r²SCAN+SOC predicts that RhVO4 (Cmcm) has a valence spin splitting of 0.00 meV, a valence spin splitting coefficient α of 0.00 eV Å, a conduction spin splitting of 0.00 meV and a conduction spin splitting coefficient α of 0.00 eV Å.